Simulation summary

* CoCu3 (R-3m), -1.5% (11-20) biaxial strain: vdW-DF2 density of states within about 0.2 eV of the Fermi level 0.631 states/eV per atom, mean Fermi velocity 4.554 10⁵ m/s, spin polarisation near the Fermi level -51.18 %, largest spin moment on one atom 1.686 μB, energy relative to the unstrained cell 3.584 meV/atom, mean in-plane stress, positive in tension -3.185 GPa
* In3Ga2AlN6 (P3m1): GFN1-xTB (tight binding) (remark: without LO-TO splitting) highest zone-center phonon 498 cm⁻¹
* Y3Sc4N7 (R-3m), R-3m configuration, 29% heteroatomic pairs: DFT-PBE volume 12.9 Å³ per atom
* Ti2Si3C3Sn2 (R3m): DFT (LDA) formation energy 0.46 eV per atom
* La2YLuO6 (P3m1): MACE-MPA-0 (machine-learned potential) lowest optical phonon at the zone centre (negative if imaginary) 50.17 cm⁻¹
* HgZnSSe (R3m), at 1 GPa: DFT-PBE (remark: without LO-TO splitting) highest zone-center phonon 261 cm⁻¹
* Ba3CdTa2O9 (barium cadmium tantalate) (P-3m1), +0.75% (0001) biaxial strain: DFT-PBE (remark: doubtful) hole mass (harmonic mean over directions) 1.380 m_e
* beta-trisilicon tetranitride, -1.6% (0001) biaxial strain: GFN1-xTB (tight binding) energy relative to the unstrained cell 7.526 meV/atom, mean in-plane stress, positive in tension -6.734 GPa
* TiTaW2N4 (P2/m), pressure: 2.5 GPa: DFT-PBE density of states within about 0.2 eV of the Fermi level 0.528 states/eV per atom
* Co3NiSi8 (Cmmm), ε_biax = +1.6% in the (001) plane, all other strains zero: PET-MAD-S 1.6 (machine-learned potential) energy relative to the unstrained cell 7.219 meV/atom, mean in-plane stress, positive in tension 5.569 GPa
* Cd2HgS3 (I-4m2), +1% (001) biaxial strain: DFT-r2SCAN (remark: without LO-TO splitting) highest zone-center phonon 278 cm⁻¹
* ordered W0.5Mo0.5S2, two-dimensional (2D) nanosheet, uniaxially strained in-plane by +1%, normal to a shortest lattice vector: DFT-HSE06 computed smallest direct gap 2.315 eV
* Ag5CdSn2 (Pmm2): PET-MAD-S 1.6 (machine-learned potential) bulk modulus 74 GPa
* CoNiSi2 (P4/mmm), -3.6% (100) biaxial strain: PET-OMat-S (machine-learned potential) (remark: without LO-TO splitting) highest zone-center phonon 379 cm⁻¹
* Ge2Si (I-4m2), -1% biaxial strain in the (110) plane: PBE0@PBE computed smallest direct gap 1.472 eV
* AlBN2 (Cm): rev-vdW-DF2 volume 10.1 Å³ per atom